DFT results

* (311)-oriented Ag surface (Fm3̄m, cubic), 8.6-Å-thick slab: r2SCAN E_surf 1.09 J m⁻² [experiment: Ag (Fm-3m): mean surface energy 1.14 J/m² (crystal-vapor)]
* vacancy-ordered double perovskite K2TiCl6 (Fm-3m), (111) surface, 11.2 Å film: r2SCAN+rVV10 E_surf 0.16 J m⁻²
* (001)-oriented BaIr₄In₆ surface (I4̄2m, tetragonal), 9.9-Å-thick slab: PET-MAD-S 1.6 (machine-learned potential) E_surf 1.34 J m⁻²
* (112̄0)-oriented Zr₄ZnGaC₂ surface (P6̄m2, hexagonal), 4.9-Å-thick slab: r2SCAN E_surf 2.00 J m⁻²
* Ni2Cu4Al (R3m), (11-20) surface, 5.1 Å film: PET-OMat-S (machine-learned potential) E_surf 1.67 J m⁻²
* (101̄0)-oriented Mg₆ZnIn₂ surface (P6̄2m, hexagonal), 14.0-Å-thick slab: HSE06 (remark: doubtful: it includes the strain energy of another functional's geometry) E_surf 0.66 J m⁻²
* Ca2SiO4 (C2/c), (001) surface, 8.9 Å film: SG4 (remark: doubtful: it includes the strain energy of another functional's geometry) E_surf 0.66 J m⁻²
* K3WS4 (I-43m), (001) surface, 19.0 Å film: r2SCAN E_surf 0.26 J m⁻²
* (001)-oriented Au₃Ag₂Zn₂ surface (C2/m, monoclinic), 6.3-Å-thick slab: r2SCAN E_surf 1.21 J m⁻²
* Mg4Rh2Ag3 (P-3m1), (10-10) surface, 3.8 Å film: PBEsol E_surf 1.35 J m⁻²
* (001)-oriented rutile TiO₂ surface, 5.9-Å-thick slab: r2SCAN E_surf 1.26 J m⁻² [experiment: TiO2 (rutile, P42/mnm): mean surface energy 2.2 J/m² (surface enthalpy)]
* (101)-oriented RhPt₄Al₅ surface (P4/m, tetragonal), 8.5-Å-thick slab: MACE-MPA-0 (machine-learned potential) E_surf 1.45 J m⁻²
* ZrNb2C2 (Immm), (100) surface, 6.4 Å film: r2SCAN E_surf 3.23 J m⁻²
* SrCu3Si2 (P63/mmc), (10-10) surface, 7.0 Å film: PET-MAD-S 1.6 (machine-learned potential) E_surf 1.39 J m⁻²
* (100)-oriented Nb₈V₂Mo surface (C2/m, monoclinic), 15.1-Å-thick slab: MACE-MPA-0 (machine-learned potential) E_surf 2.27 J m⁻²
* (110)-oriented KSrBr₃ surface (Cmcm, orthorhombic), 12.6-Å-thick slab: HSE06 E_surf 0.26 J m⁻²